Computed values

AuAgSb₂Te₂ (Cc, No. 9), temperature: 600, bands: hse06, carriers: holes, doping: 19 by strained cells' stresses (r2SCAN+rVV10) → longitudinal (P-wave) modulus fed into AMSET 63 GPa